| Compound | Symmetry | Functional | Unscreened plasma frequency [eV] | r.m.s. Fermi speed [×10⁵ m/s] | ρ0 × λ [×10⁻¹⁶ Ω m²] | Lowest plasma frequency ωp [eV] | Largest intraband plasma frequency [eV] | ρλ product along the best axis [×10⁻¹⁶ Ω m²] |
|---|---|---|---|---|---|---|---|---|
| LiLaEuS3 | C2/m | r²SCAN | 0.60 | 1.17 | 304 | 0.47 | 0.75 | 193 |
| Ag1 Se3 Te1 | No. 12 | r2SCAN+rVV10 | 2.71 | 5.50 | 45.7 | 0.53 | 4.56 | 17.7 |
| Sr3Cu2In7 | R-3m | r²SCAN | 4.94 | 7.66 | 16.4 | 4.18 | 5.28 | 14.8 |
| As1 Hf4 Si1 | No. 124 | r²SCAN | 3.76 | 5.50 | 21.1 | 2.26 | 5.67 | 10.1 |
| Ni1 Pt2 Ti1 | No. 123 | r²SCAN | 2.57 | 5.10 | 43.9 | 2.35 | 2.67 | 41.4 |
| V2CrIrN | P4/mmm | r²SCAN | 2.81 | 2.43 | 17.2 | 2.54 | 3.30 | 13.2 |
| Ca6 Pd1 Pt2 | No. 71 | r²SCAN | 2.71 | 5.62 | 38.5 | 2.65 | 2.76 | 37.7 |
| Ca3 Ga2 Zn9 | No. 71 | r²SCAN | 4.89 | 7.15 | 15.5 | 4.31 | 5.62 | 12.0 |
| Bi1 Mn1 Pt5 | No. 123 | r²SCAN | 4.59 | 5.52 | 14.7 | 4.53 | 4.70 | 14.4 |
| Cr3 F12 Mg1 Tl2 | No. 166 | r2SCAN+U | 0.83 | 1.23 | 100 | 0.05 | 1.01 | 67.0 |
| B1 Rh2 Y1 | No. 63 | r²SCAN | 2.91 | 4.12 | 26.9 | 2.88 | 2.95 | 25.6 |
| Au1 Cu1 Pd2 | No. 166 | r²SCAN | 6.14 | 6.32 | 9.22 | 5.68 | 6.35 | 7.85 |
| C1 Ir1 Mg1 Ni2 | No. 123 | r²SCAN | 3.72 | 4.44 | 18.6 | 3.57 | 4.01 | 13.7 |
| Rh6 Ru1 Ti1 | No. 123 | r²SCAN | 5.58 | 4.55 | 7.87 | 5.57 | 5.58 | 7.70 |
| Hg1 Pu1 Rh1 | No. 63 | r²SCAN | 1.81 | 1.49 | 28.2 | 1.57 | 2.08 | 23.9 |
| Fe1 Ru2 Zr3 | No. 123 | r²SCAN | 3.57 | 4.72 | 20.6 | 2.80 | 3.91 | 17.0 |
| Ir1 La3 Sr1 | No. 74 | r²SCAN | 2.11 | 2.44 | 28.8 | 1.75 | 2.57 | 20.4 |
| Nb1 Ni4 P4 Ti4 | No. 87 | r²SCAN | 2.76 | 2.19 | 15.5 | 2.56 | 3.11 | 12.8 |
| Ac1 P10 Si7 | No. 1 | r²SCAN | 2.51 | 4.73 | 39.8 | 2.10 | 2.86 | 32.3 |
| Ag1 Ga6 In1 | No. 25 | r²SCAN | 7.64 | 11.7 | 10.5 | 6.38 | 8.94 | 8.20 |
| Ca5Cu | Pmma | r²SCAN | 2.62 | 3.46 | 26.5 | 2.39 | 3.04 | 19.5 |
| Fe1 Pt3 | No. 139 | r²SCAN | 4.73 | 4.04 | 10.4 | 4.45 | 5.26 | 8.38 |
| Ni1 Pt1 Rh2 Sc4 | No. 166 | r²SCAN | 3.87 | 4.50 | 15.8 | 3.71 | 3.95 | 15.6 |
| Ba5 Ca1 Mg6 | No. 71 | r²SCAN | 2.67 | 3.63 | 26.8 | 2.58 | 2.74 | 25.7 |
| Cr6 Ge6 Mg1 | No. 38 | r²SCAN | 1.57 | 2.47 | 51.5 | 0.96 | 2.18 | 28.6 |
| B1 Ge2 V5 | No. 140 | r²SCAN | 2.58 | 2.41 | 19.3 | 2.55 | 2.63 | 19.3 |
| Sr2ScNi3As4 | P-4m2 | r²SCAN | 2.67 | 3.73 | 29.9 | 0.99 | 3.20 | 21.5 |
| Ba1 Ni3 Sn2 | No. 194 | r²SCAN | 4.25 | 4.81 | 14.1 | 2.56 | 4.88 | 10.9 |
| As2 Eu1 Ni2 | No. 139 | r²SCAN | 3.79 | 4.01 | 14.4 | 3.74 | 3.88 | 14.3 |
| Ge1 Pd6 Sn2 | No. 189 | r²SCAN | 4.78 | 8.49 | 18.7 | 4.52 | 5.26 | 15.4 |
| As4 Hf1 Ni1 Pd3 Ti2 | No. 6 | r²SCAN | 1.00 | 2.24 | 116 | 0.80 | 1.11 | 87.0 |
| Pt3 Sc3 Zn2 | No. 193 | r²SCAN | 3.42 | 3.83 | 17.3 | 3.15 | 3.55 | 16.9 |